First-principles data

* a-In–Ga–Zn–O with cation ratio In:Ga:Zn = 1:2:1, O atom (bonded to 1 In, 1 Ga and 2 Zn; 3.86 Å from the defect) at interstitial H (charge +1; as a hydroxyl; nearest metals Ga at 2.5 Å, Ga at 2.5 Å, Zn at 2.9 Å, In at 3.0 Å and In at 4.0 Å): LAK on r2SCAN geometries (remark: such values missed their lab check; a learned potential made the glass; includes a lasting rearrangement of the glass; the sign means little, as η is near 1) C_Q (e²qQ/h) of ¹⁷O -3.35 MHz
* a-InZnO (In:Zn = 5:1), O atom (of a hydroxyl; neighbours Zn at 1.91 Å (which has 5 O), In at 2.10 Å (5 O); H at 1.005 Å; 1.0 Å from the defect) at interstitial H (charge -1; as a hydroxyl; nearest metals Zn at 2.3 Å, Zn at 2.6 Å, In at 2.7 Å, In at 2.7 Å and In at 3.0 Å): HSE06 on r2SCAN geometries (remark: such values missed their lab check; a learned potential made the glass; it may ionize in a larger cell; metals trap two of the electrons, and in HSE06 such forms are almost never as stable as charge +1; includes a lasting rearrangement of the glass; the sign means little, as η is near 1) C_Q (e²qQ/h) of ¹⁷O -4.83 MHz, EFG asymmetry parameter η 0.91
* a-InZnO (In:Zn = 2:1), O atom (bonded to 2 In and 2 Zn; 2.58 Å from the defect) at an O vacancy holding one H (charge -1; as H on metal; the missing O was bonded to 4 In; nearest metals In at 2.0 Å, In at 2.2 Å, In at 2.3 Å, In at 2.6 Å and Zn at 3.5 Å): HSE06 on r2SCAN geometries (remark: such values missed their lab check; a learned potential made the glass; it may ionize in a larger cell; metals trap two of the electrons, and in HSE06 such forms are almost never as stable as charge +1) C_Q (e²qQ/h) of ¹⁷O 3.31 MHz
* a-In–Ga–Zn–O with cation ratio In:Ga:Zn = 2:3:1, O atom (bonded to 1 In and 2 Ga at 1.85 to 2.15 Å), defect-free, quenched sample 5: HSE06 on r2SCAN geometries (remark: such values missed their lab check; a learned potential made the glass) C_Q (e²qQ/h) of ¹⁷O 5.82 MHz
* amorphous InGaZnO4 of low density (4.75 g/cm³), O atom (bonded to 2 In and 1 Zn; 3.38 Å from the defect) at an O vacancy with one H 4.1 Å away (charge +1; as H on metal; the missing O was bonded to 2 Ga and 1 Zn; the metals nearest to the vacant site are Zn at 2.0 Å, Ga at 2.5 Å, Ga at 3.3 Å, In at 3.6 Å and In at 3.7 Å): HSE06 on r2SCAN geometries (remark: such values missed their lab check; a learned potential made the glass; includes a lasting rearrangement of the glass) C_Q (e²qQ/h) of ¹⁷O 5.47 MHz
* a-InGaO (In:Ga = 1:2), O atom (bonded to 2 Ga; to 1 In and 2 Ga without the defect; 1.55 Å from the defect) at interstitial H (charge -1; as a hydroxyl; nearest metals Ga at 2.4 Å, Ga at 2.5 Å, Ga at 2.5 Å, In at 2.9 Å and Ga at 3.2 Å): HSE06 on r2SCAN geometries (remark: such values missed their lab check; a learned potential made the glass; metals trap two of the electrons, and in HSE06 such forms are almost never as stable as charge +1) C_Q (e²qQ/h) of ¹⁷O 4.39 MHz
* amorphous In-Ga-Zn oxide (In:Ga:Zn = 1:4:1), O atom (bonded to 2 In and 2 Ga at 1.90 to 2.46 Å), defect-free, quenched sample 5: r2SCAN (remark: such values missed their lab check; a learned potential made the glass) C_Q (e²qQ/h) of ¹⁷O 2.19 MHz, EFG asymmetry parameter η 0.65
* non-crystalline Ga2O3, O atom (bonded to 3 Ga at 1.82 to 1.89 Å), defect-free, quenched sample 8: r2SCAN (remark: such values missed their lab check; a learned potential made the glass) C_Q (e²qQ/h) of ¹⁷O 4.85 MHz, EFG asymmetry parameter η 0.68
* a-GaZnO (Ga:Zn = 2:1), O atom (bonded to 2 Ga and 1 Zn; 2.62 Å from the defect) at an O vacancy holding one H (charge +1; as H on metal; the missing O was bonded to 2 Ga and 1 Zn; nearest metals Ga at 2.1 Å, Zn at 2.4 Å, Ga at 2.5 Å, Ga at 2.6 Å and Zn at 3.2 Å): HSE06 on r2SCAN geometries (remark: such values missed their lab check; a learned potential made the glass) C_Q (e²qQ/h) of ¹⁷O 5.43 MHz
* a-In–Ga–Zn–O with cation ratio In:Ga:Zn = 3:2:1, O atom (bonded to 4 In at 2.06 to 2.20 Å), defect-free, quenched sample 6: HSE06 on r2SCAN geometries (remark: such values missed their lab check; a learned potential made the glass) C_Q (e²qQ/h) of ¹⁷O -1.13 MHz
* a-InZnO (In:Zn = 1:2), O atom (bonded to 1 In and 3 Zn at 1.90 to 2.14 Å), defect-free, quenched sample 3: r2SCAN (remark: such values missed their lab check; a learned potential made the glass; the sign means little, as η is near 1) C_Q (e²qQ/h) of ¹⁷O 1.42 MHz, EFG asymmetry parameter η 0.93
* amorphous In-Ga-Zn oxide (In:Ga:Zn = 4:1:1), O atom (bonded to 1 In, 1 Ga and 1 Zn; 2.71 Å from the defect) at an O vacancy holding one H (charge -1; as H on metal; the missing O was bonded to 2 In, 1 Ga and 1 Zn; nearest metals In at 1.7 Å, Ga at 1.8 Å, Zn at 2.3 Å, In at 2.5 Å and Zn at 3.8 Å): HSE06 on r2SCAN geometries (remark: such values missed their lab check; a learned potential made the glass; metals trap two of the electrons, and in HSE06 such forms are almost never as stable as charge +1) C_Q (e²qQ/h) of ¹⁷O 3.59 MHz
* a-In–Ga–Zn–O with cation ratio In:Ga:Zn = 5:1:6, O atom (bonded to 1 In and 3 Zn; 3.27 Å from the defect) at interstitial H (charge -1; as H on metal; nearest metals Zn at 1.6 Å, In at 2.0 Å, In at 3.3 Å, In at 3.3 Å and Zn at 3.4 Å): r2SCAN (remark: such values missed their lab check; a learned potential made the glass; usually not the lowest form at this charge) C_Q (e²qQ/h) of ¹⁷O 2.15 MHz, EFG asymmetry parameter η 0.42
* amorphous In-Ga oxide (In:Ga = 1:5), O atom (bonded to 3 Ga; 3.52 Å from the defect) at an O vacancy (charge 0; the missing O was bonded to 1 In and 2 Ga; nearest metals In at 1.8 Å, Ga at 1.8 Å, Ga at 3.0 Å, Ga at 3.1 Å and Ga at 3.5 Å): r2SCAN (remark: such values missed their lab check; a learned potential made the glass) C_Q (e²qQ/h) of ¹⁷O 5.87 MHz, EFG asymmetry parameter η 0.67
* a-GaZnO (Ga:Zn = 1:2), O atom (bonded to 4 Zn at 1.92 to 1.99 Å), defect-free, quenched sample 7: r2SCAN (remark: such values missed their lab check; a learned potential made the glass) C_Q (e²qQ/h) of ¹⁷O 1.70 MHz, EFG asymmetry parameter η 0.42
* a-GaZnO (Ga:Zn = 5:1), O atom (bonded to 3 Ga; 3.82 Å from the defect) at interstitial H (charge -1; as H on metal; nearest metals Zn at 1.6 Å, Ga at 1.7 Å, Ga at 3.0 Å, Ga at 3.1 Å and Ga at 3.6 Å): HSE06 on r2SCAN geometries (remark: such values missed their lab check; a learned potential made the glass; usually not the lowest form at this charge) C_Q (e²qQ/h) of ¹⁷O 5.87 MHz